Ni6Al2B (Fm-3m) was studied in r2SCAN, where its mean atomic volume equals 10.6 Å3/atom.

AgNS2O4F2 (C2, no. 5) was studied in r2SCAN, where its enthalpy of formation equals -1.06 eV atom⁻¹.

Within r2SCAN+rVV10, (H3O)Cl·H2O (Pm, no. 6) is found to have a wavenumber of the lowest optical phonon at the Γ point of 115 1/cm and an ω_max(Γ) with LO–TO splitting of 3521 1/cm.

Cs2ThBr6 (Fm-3m, no. 225) was studied in r2SCAN, where its enthalpy of formation equals -2.10 eV atom⁻¹.